Computed values

crystal; symmetry; case; theory; strain-induced change in total energy [meV/atom]; longitudinal stress in uniaxial tension (+) or compression (−) [GPa]
In2Ga3N5; C2; -2% uniaxial strain along [010]; PET-MAD-S 1.6+D3(BJ) (machine-learned potential); 2.007; -2.423